First-principles data

* clean Ru(0001) surface, band of the symmetric N-C stretch of CH3 bonded to N (one mode per cell) at the reacting site before the step NMe2* + H* → HNMe2 (earlier: HNMe2 dissociates at a bond to H), cell area 1.0 nm²: rev-vdW-DF2 (remark: such values missed their lab check in r2SCAN+rVV10) harmonic wavenumber 902 cm-1
* C (space group Fd-3m), Ga on C's site, charge +1, spin 1, about C3v symmetry, nucleus: C with 4 C at 1.49 to 1.56 Å, 1.49 Å from the atom with the most spin, mean of 3 alike: HSE06 (remark: probably depends on the cell's size) principal ¹³C hyperfine value (smallest in size) -2.81 MHz, principal ¹³C hyperfine value (middle in size) -6.34 MHz, principal ¹³C hyperfine value (largest in size) -6.40 MHz, core-polarization part of the isotropic ¹³C hyperfine coupling -0.67 MHz